First-principles data

Within r2SCAN meta-GGA, a Ta substitutional on Mn in rhombohedral MnGa4 (R-3m, no. 166) (substituted fraction x = 1/6) (remark: doubtful: it includes the strain energy of another functional's geometry) is found to have a ΔE_sub of 0.6 eV.
Within HSEsol, the (10-10) surface of Al3AsSb2 (P63mc) (7.3 Å film) is found to have an electron affinity of 3.8 eV.
Within DFT (PBEsol), orthorhombic Hf2Zr3Rh3 (Immm, no. 71) (remark: without LO-TO splitting) is found to have a maximum zone-center phonon frequency (no LO-TO splitting) of 204 cm-1.
Within r2SCAN meta-GGA, monoclinic TaSi7C8 (Cm, no. 8) is found to have a DOS near EF (about ±0.4 eV) of 0.145 states/eV per atom.
Neutral antisite Au on the In sublattice in cubic AuCu4In (F-43m, no. 216) (cell size N_atoms = 24) was studied in LDA (VWN), where its DOS near EF (about ±0.4 eV) equals 0.334 states/eV per atom.
Within DFT (PBEsol), YRu2GeSi (I4mm) is found to have a heat of formation of -0.8 eV per atom.
Ag substituting for Zr in ZrTiTe4 (P2/m) (1 in 4) was studied in rVV10, where its cell length a equals 6.590 Å, its lattice constant b equals 3.903 Å, its cell length c equals 6.893 Å, its avg. dopant–NN distance (6 neighbors) equals 2.952 Å and its volume change per atom equals -0.531 %.
Ba substituting for Cs in Cs2Li2HfSe4 (C222) (1 in 8) was studied in r2SCAN+D3(BJ) (remark: doubtful: it includes the strain energy of another functional's geometry), where its ΔE_sub equals 0.5 eV.